At the rev-vdW-DF2 level, SiHF adsorbed on Si-terminated C54 TiSi2(111) with 17.6 × 10¹⁴ atoms/cm² of predeposited Si (1.36 nm² cell) (remark: the surface itself rearranges; the layer rearranges into a lower form than its reference; the layer has a lower arrangement that the search missed; the search may have missed a lower arrangement of the layer) shows a shortest bond from adsorbate Si to surface Si of 2.36 Å, a F-Si bond length within the adsorbate of 1.62 Å and a Si-H bond length within the adsorbate of 1.50 Å. At the rev-vdW-DF2 level, SiH3 adsorbed on Si-terminated tetragonal MoSi2(112) precovered with 4.0 N(CH3)2 per nm² (1.24 nm² cell) (remark: an adsorbed state may be short-lived) shows a shortest bond from adsorbate Si to surface Si of 2.38 Å and a longest Si-H bond length within the adsorbate of 1.50 Å.